Computed values

Task: estimate the r2SCAN meta-GGA result for an O atom (bonded to 1 In, 1 Ga and 1 Zn; 3.60 Å from the defect) at an O vacancy (charge +2; the missing O was bonded to 1 In and 2 Zn; nearest metals Zn at 2.2 Å, In at 2.4 Å, Zn at 3.0 Å, Ga at 3.1 Å and Ga at 3.2 Å) in low-density amorphous structure of InGaZnO4 at 5.24 grams per cubic centimetre (remark: such values missed their lab check; a learned potential made the glass).
Answer: ¹⁷O quadrupolar coupling constant C_Q 4.32 MHz and asymmetry parameter of the nuclear quadrupole interaction 0.67